DFT results

Formula; Case; Theory; Remark; Result
a-InGaZnO₄; "In atom (bonded to 6 O; 3.88 Å from the defect) at interstitial H (charge +1; as a hydroxyl; nearest metals Ga at 2.5 Å, In at 2.7 Å, In at 2.8 Å, Ga at 3.1 Å and In at 3.1 Å)"; HSE06 on r2SCAN geometries; "such values missed their lab check, which had only other elements; a learned potential made the glass; the sign means little, as η is near 1"; ¹¹⁵In C_Q 124 MHz
gas-phase protolysis CoCp(CO)2 + N2H4 → Co(NH2NH)(CO)2 + CpH; -; PBE0-D3(BJ)//ωB97X-D3(BJ); the same calculation in ωB97M-V missed its lab check on transition metals' reaction enthalpies; Δ_rH(298 K) 108.4 kJ mol⁻¹
single Ti atom adsorbed on a free-standing β-arsenene monolayer; -; r2SCAN+rVV10 with spin–orbit coupling; "depends on the cell's size; such values missed their lab check"; "(+/0) CTL above the VBM 0.01 eV; (+/0) CTL below the CBM 1.79 eV; (+1/0) charge transition level relative to the vacuum level -5.54 eV"
gas-phase reaction AuMe(py) → AuMe + pyridine; py: pyridine; CCSD(T)//PBE0-D3(BJ); -; reaction enthalpy for bond cleavage at 298 K 131.9 kJ mol⁻¹
gas-phase dissociative attachment (e + BCl₂(O₂CH) → O₂CH + BCl₂⁻); -; CCSD(T)//ωB97X-D3(BJ); not checked against measurements; reaction threshold energy from thermochemistry at 0 K 4.27 eV
rock salt-type Ga₀.₇₅Sc₀.₂₅N:Lu (12.5% of cations); zero stress, one Ga₃₀Sc₁₂Lu₆N₄₈ special quasirandom structure (SQS); DFT-LDA; the same calculation in r2SCAN+rVV10 missed its lab check; ΔE relative to wurtzite 301.1 meV per formula unit
gas-phase reaction TiF4 + H2S → TiF3(SH) + HF; -; PBE0-D3(BJ); -; "transition-state imaginary wavenumber (magnitude) 640 1/cm; d_TS(S-H), breaking bond 1.605 Å; d_TS(Ti-F), breaking bond 2.030 Å; forming F-H bond length in the transition state 1.166 Å; forming Ti-S bond length in the transition state 2.527 Å"
rutile (TiO₂); F-on-O substitution (FO), charge 0, spin 1/2, about Cs symmetry, nucleus: F with 3 Ti at 2.08 to 2.14 Å, part of the defect, 2.08 Å from the atom with the most spin; HSE; in a test radical the isotropic part was over 25% off the all-electron value; "principal fluorine-19 hyperfine coupling closest to zero -18.2 MHz; principal fluorine-19 hyperfine coupling of intermediate magnitude -21.2 MHz; principal value of A(¹⁹F) with the largest magnitude 25.6 MHz; A_FC^core(¹⁹F) -4.52 MHz"